DFT results

Task: estimate the r2SCAN result for Sc3SiB6 (Pmma).
Answer: E<sub>form</sub> -0.75 eV per atom

Q: What does r2SCAN give for Ag2SiF6 (C2/m)?
A: The E<sub>form</sub> is -2.46 eV per atom.

Task: estimate the r2SCAN result for orthorhombic PmAlO<sub>3</sub> (Pnma, No. 62).
Answer: E<sub>form</sub> -3.62 eV per atom

Task: estimate the r²SCANh result for monoclinic PdTi<sub>7</sub>Si<sub>16</sub>O<sub>48</sub> (P2, No. 3).
Answer: E<sub>form</sub> -3.00 eV per atom

Task: estimate the r2SCAN result for tetragonal ordered Mg<sub>0.2</sub>Zn<sub>0.8</sub>MoGa<sub>2</sub> (I4/m, No. 87).
Answer: E<sub>form</sub> -0.15 eV per atom

Q: What does r2SCAN give for orthorhombic La<sub>4</sub>SiTe<sub>3</sub> (Cmmm, No. 65)?
A: The E<sub>form</sub> is -1.65 eV per atom.

Q: What does r2SCAN give for ZrSn3O8 (Pmn21)?
A: The E<sub>form</sub> is -2.32 eV per atom.

Task: estimate the r2SCAN result for B6 Mg2 Na1 Sc2 (P-6m2).
Answer: E<sub>form</sub> -0.51 eV per atom

Q: What does r2SCAN give for Ru5GaAl7 (I4mm)?
A: The E<sub>form</sub> is -0.71 eV per atom.

Q: What does r²SCAN+rVV10 give for triclinic K<sub>4</sub>MgO<sub>3</sub> (P-1, No. 2)?
A: The E<sub>form</sub> is -1.66 eV per atom.

Q: What does r2SCAN give for tetragonal Cr<sub>11</sub>Fe<sub>2</sub>Al (P4/mmm, No. 123)?
A: The E<sub>form</sub> is 0.04 eV per atom.

Task: estimate the r2SCAN result for MgWN2 (P-6m2).
Answer: E<sub>form</sub> -1.03 eV per atom

Q: What does r2SCAN give for monoclinic PdAu<sub>19</sub>Tl<sub>9</sub>PbSb<sub>4</sub>P<sub>16</sub> (Pm, No. 6)?
A: The E<sub>form</sub> is -0.16 eV per atom.

Task: estimate the r2SCAN result for monoclinic Nb<sub>8</sub>SnC<sub>6</sub>As<sub>4</sub> (P2/m, No. 10).
Answer: E<sub>form</sub> -0.48 eV per atom

Task: estimate the r²SCAN+U result for CuBO2 (I-42d).
Answer: E<sub>form</sub> -1.75 eV per atom

Q: What does r2SCAN give for hexagonal ordered W<sub>0.5</sub>Mo<sub>0.5</sub>C (P-6m2, No. 187)?
A: The E<sub>form</sub> is -0.17 eV per atom.